Simulation summary

Compound & Space group & Case & Method & Remark & Result \\
\hline
CoGe2F6 & P-1 & on the lattice of CrGe2F6 & PBEsol+DMFT & - & maximum dynamically screened moment of a d shell in the paramagnetic state 2.931 Bohr magnetons; largest instantaneous d-electron local moment 2.943 Bohr magnetons \\
Nb4CrOsB4 & P4/m & - & MACE-MPA-0 (machine-learned potential) & - & cell volume per atom 11.8 A^3/atom \\
ordered ZnAl1.5Ga0.5Te4 & C2 & - & r2SCAN meta-GGA & - & me* 0.37 m_e \\
dibromogermane & C2/m & - & MS0 & doubtful & hole conductivity effective mass (directional harmonic mean) 1.728 m_e \\
ordered MgS0.8Te0.2 & I-4 & - & GGA-PBEsol & - & heat of formation -1.28 eV per atom \\
Cr2FeSrO8 & P-3m1 & +2% uniaxial strain along [11-20], other dimensions held & HSE12s & - & computed band gap Eg 0.00 eV \\
NiTe2O6F2 & P-3 & - & N12 & - & me* 0.64 m_e \\
CdAu2SiS4 & I-42m & - & PET-MAD-S 1.6 (machine-learned potential) & - & lowest zone-centre optic mode frequency (negative when imaginary) -54.53 1/cm \\
Al8Fe4Hf & I4/mmm & at 5 GPa & GGA-PBEsol & - & volume change -3.145 % \\
CdBaGeS4 & P2_1/m & - & TASK & - & hole conductivity effective mass (directional harmonic mean) 1.063 m_e; median photon energy hν for optical transitions 7.518 eV \\
Al5Co4Ru & P4/mmm & - & PBEsol+DMFT & - & maximum dynamically screened moment of a d shell in the paramagnetic state 0.136 Bohr magnetons; largest instantaneous d-electron local moment 1.361 Bohr magnetons; mass enhancement m*/m 1.336 \\
In2Sr3O4Te2 & R-3m & at 1.5 GPa & r2SCAN+D3(BJ) & doubtful: it relaxed to a cell whose proportions differ from the given one's by over 8% & cell volume per atom 19.7 A^3/atom \\
Al3CoW2 & R-3m & +3% biaxial strain in the (0001) plane & r2SCAN meta-GGA & - & electronic density of states near the Fermi level (within about 0.2 eV) 0.289 states/eV per atom; strain energy per atom 30.86 meV per atom; ⟨σ∥⟩ (tension positive) 11.66 GPa \\
ordered BaS0.2Se0.8 & Immm & - & MGGAC & - & hole conductivity effective mass (directional harmonic mean) 0.625 m_e \\
PbCs2Br4 & C2/m & - & rev-vdW-DF2 & - & computed band gap Eg 2.80 eV \\
Cu3Ti2 & I4/mmm & +1% biaxial strain in the (001) plane & GGA-PBEsol & - & computed band gap Eg 0.00 eV \\